compound	symmetry	case	method	surface energy [J/m²]	measured
strontium indium nitride Sr2InN	Pm, no. 6	(101) surface plane	r2SCAN+rVV10	0.6	-
strontium lanthanum nickel nitride SrLaNi2N2	Pmn21, no. 31	(010) surface plane, treated as non-magnetic	r²SCAN	0.7	-
barium actinium palladium phosphide BaAcPd2P2	P21, no. 4	(100) surface plane	r²SCAN	0.8	-
intermetallic LaGa2(0001) surface	P6/mmm, no. 191	-	PBE	1.2	-
calcium ruthenium carbide CaRu3C	Pm-3m, no. 221	(111) surface plane	r²SCAN	1.8	-
CaZrNb2N4	R-3m	(01-18) surface	PBE	1.0	-
Ca2ZnSi2O7(211) surface	P-421m, no. 113	-	r²SCAN	1.2	-
intermetallic CsHf3Pd5(001) surface	Amm2, no. 38	-	r2SCAN+rVV10	0.1	-
barium tin hydride BaSn2H	P3m1, no. 156	(11-21) surface plane	r2SCAN+rVV10	0.5	-
zirconium vanadium phosphide ZrVP	Pnma, no. 62	(102) surface plane	r2SCAN+rVV10	2.6	-
ThNi2B2C(112) surface	I4/mmm, no. 139	treated as non-magnetic	r²SCAN	1.5	-
antiperovskite Ba3PbN(110) surface	-	-	r2SCAN+rVV10	0.5	-
Ta3Sb	Pm-3n	(211) surface	r2SCAN+rVV10	2.4	-
nickel sulfide Ni9S8	Fm-3m, no. 225	(111) surface plane	r2SCAN+rVV10	0.9	-
CoB (cobalt monoboride)	Cmcm, no. 63	(010) surface plane, treated as non-magnetic	r²SCAN	2.8	-
lithium barium iodide Li2BaI4	Cccm, no. 66	(110) surface plane	r2SCAN+rVV10	0.2	-
Heusler LiIrGa2(111) surface	-	differently terminated	PBE	0.8	-
intermetallic TaIr(111) surface	P4/mmm, no. 123	-	PBE	2.8	-
HfNF(011) surface	Fddd, no. 70	-	r²SCAN	1.1	-
Bi2O2Se (bismuth oxyselenide)	I4/mmm, no. 139	(001) surface plane	r2SCAN+rVV10	0.7	-
intermetallic Th3Pa(110) surface	Pm-3m, no. 221	-	PBE	1.4	-
hcp elemental cadmium(10-13) surface	-	-	r2SCAN+rVV10	0.8	Cd (phase not stated): mean surface energy 0.67 J/m² (573 K)
intermetallic MgAu9(110) surface	P2/m, no. 10	-	r²SCAN	0.9	-
Rh2Pb3	P-3m1	(10-10) surface	r2SCAN+rVV10	0.7	-